Computed values

According to HSEsol, a sheet of O2S3SeTiZr (remark: doubtful) has an ionisation energy of 5.80 eV.

At the DFT (PBEsol) level, the (010) surface of orthorhombic C2TiZr (Pmmn) (4.6 Å thick film) shows an electron work function of 3.36 eV.

According to rVV10, the neutral V_Mg defect (next to 6 Br) in trigonal Br5ClFeMg2 (P3m1) (36-atom host supercell, chemical potentials taken from the elemental phases) has a formation energy E_f of 5.65 eV.

According to rSCAN, triclinic Al2As7Ga3In2 (P1) has a calculated largest eigenvalue gap in the neighborhood of the Fermi level of 0.920 eV and a calculated highest occupied to lowest unoccupied eigenvalue gap of 0.920 eV.